First-principles data

PBE0-D3(BJ) on r2SCAN+rVV10 geometries gives the reaction Si-O + H2O → Si-OH + H-O of one molecule with one Si-O bond in a-SiO2 with OH:Si = 1:6 (Si36O75H6 cell) (representative scissile bond of 1.61 Å, attacked Si center 4-fold coordinated by O, departing O 2-fold by Si with a bond angle of 171°) (remark: not checked against measurements; the glass is a bond-switching model) an energy of the pre-reaction complex relative to the gas-phase molecule and the bare glass of -0.32 eV.
r2SCAN on r2SCAN+rVV10 geometries gives the reaction Si-CH3 + HCl → Si-Cl + CH4 of one molecule with one Si-CH3 bond in Si36N22C28H54 model of a-SiCN:H at 39 at% H (attack at Si in 4-fold C coordination, breaking a typical 1.87 Å bond to C, which has 3 H and 1 Si nearest neighbors and bond angles of 111°, 111° and 112° with that bond) (remark: not checked against measurements; the glass is a bond-switching model) an energy of the pre-reaction complex relative to the gas-phase molecule and the bare glass of -0.35 eV.
PBE0-D3(BJ) on r2SCAN+rVV10 geometries gives the reaction Si-O + HCl → Si-Cl + H-O of one molecule with one Si-O bond in non-crystalline silicon oxycarbide containing 9 atom % C but no H (simulation cell Si42C10O64) (one site picked for a low-lying TS, d(Si–O) = 1.65 Å, ∠Si–O–Si = 92°, attacked Si bound to 3 O + 1 C, leaving O to 2 Si) (remark: not checked against measurements; the glass is a bond-switching model) an energy of the pre-reaction complex relative to the gas-phase molecule and the bare glass of -0.54 eV.
rev-vdW-DF2 on r2SCAN+rVV10 geometries predicts that the reaction Si-O + HCl → Si-Cl + H-O of one molecule with one Si-O bond in amorphous Si36F8O68 representing fluorosilicate glass (SiOF) with 7 at.% F (for one 1.63 Å Si–O bond chosen for its low-energy transition state, attacked Si coordinated by 4 O, leaving O by 2 Si, Si–O–Si angle 132°) (remark: not checked against measurements; the glass is a bond-switching model) has an energy of the pre-reaction complex relative to the gas-phase molecule and the bare glass of -0.44 eV.
PBE0-D3(BJ) on r2SCAN+rVV10 geometries gives the reaction Si-CH3 + H2O → Si-OH + CH4 of one molecule with one Si-CH3 bond in carbon-doped oxide (SiCOH) with one CH3 per Si (amorphous Si22C22O33H66 model) (attack on Si bonded to 3 O and 1 C, cleaving one typical 1.84 Å bond to C that carries 3 H and 1 Si, at 111°, 111° and 111° to that bond) (remark: not checked against measurements; the glass is a bond-switching model) an energy of the pre-reaction complex relative to the gas-phase molecule and the bare glass of -0.51 eV.
PBE0-D3(BJ) on r2SCAN+rVV10 geometries predicts that the reaction Se-Se + HF → Se-F + H-Se of one molecule with one Se-Se bond in non-crystalline GeSe2 (at one 2.31 Å bond picked as typical, with the attacked Se bonded to 1 Se and 1 Ge, and the leaving Se to 1 Se and 1 Ge at an angle of 100° to the bond) (remark: not checked against measurements; a learned potential made the glass) has an energy of the pre-reaction complex relative to the gas-phase molecule and the bare glass of -0.35 eV.
r2SCAN on r2SCAN+rVV10 geometries predicts that the reaction Si-N + HF → Si-F + H-N of one molecule with one Si-N bond in non-crystalline Si4O5N2 (one representative 1.71 Å bond, attacked Si coordinated by 1 O and 3 N, leaving N by 3 Si at 113° and 119° to that bond) (remark: not checked against measurements; a learned potential made the glass) has an energy of the pre-reaction complex relative to the gas-phase molecule and the bare glass of -0.36 eV.
PBE0-D3(BJ) on r2SCAN+rVV10 geometries predicts that the reaction B-O + NH3 → B-NH2 + H-O of one molecule with one B-O bond in BSG (Si30B8O72, B:Si = 4:15) (at a single typical bond 1.36 Å long, where the attacked boron has 3 B–O bonds and the leaving oxygen has 1 O–B and 1 O–Si bonds 145° apart) (remark: not checked against measurements; the glass is a bond-switching model; other bonds change too) has an energy of the pre-reaction complex relative to the gas-phase molecule and the bare glass of -1.03 eV.
r2SCAN+rVV10 gives the reaction B-O + H2O → B-OH + H-O of one molecule with one B-O bond in BPSG oxide with atomic ratios B/Si = 3/14 and P/Si = 2/14 (simulation cell Si28B6P4O75) (at one 1.36 Å bond between the attacked B (bonded to 3 O) and the leaving O (bonded to 1 B and 1 Si, bond angle 160°), selected for its low transition state) (remark: not checked against measurements; the glass is a bond-switching model) an energy of the pre-reaction complex relative to the gas-phase molecule and the bare glass of -0.58 eV.
PBE0-D3(BJ) on r2SCAN+rVV10 geometries gives the reaction Si-C + NH3 → Si-NH2 + H-C of one molecule with one Si-C bond in hydrogenated amorphous silicon carbonitride (SiCN:H) with 21% H (modelled as Si46N32C26H28) (at one 1.91 Å bond picked as typical, with the attacked Si bonded to 2 N and 2 C, and the leaving C to 4 Si at angles of 98°, 118° and 137° to the bond) (remark: not checked against measurements; the glass is a bond-switching model; this glass's gap and easiest reactions may be those of defects) an energy of the pre-reaction complex relative to the gas-phase molecule and the bare glass of -0.54 eV.
rev-vdW-DF2 on r2SCAN+rVV10 geometries gives the reaction Si-C + NH3 → Si-NH2 + H-C of one molecule with one Si-C bond in hydrogenated amorphous silicon carbide (SiC:H) with 42% H (modelled as Si40C44H60) (at one 1.9 Å bond picked as typical, with the attacked Si bonded to 4 C, and the leaving C to 2 H and 2 Si at angles of 106°, 108° and 109° to the bond) (remark: not checked against measurements; the glass is a bond-switching model) an energy of the pre-reaction complex relative to the gas-phase molecule and the bare glass of 0.08 eV.
r2SCAN on r2SCAN+rVV10 geometries predicts that the reaction Si-O + NH3 → Si-NH2 + H-O of one molecule with one Si-O bond in PSG with a 1:8 P:Si atomic ratio (modeled as Si32P4O74) (representative scissile bond of 1.61 Å, attacked Si center 4-fold coordinated by O, departing O 2-fold by Si with a bond angle of 156°) (remark: not checked against measurements; the glass is a bond-switching model) has an energy of the pre-reaction complex relative to the gas-phase molecule and the bare glass of 0.05 eV.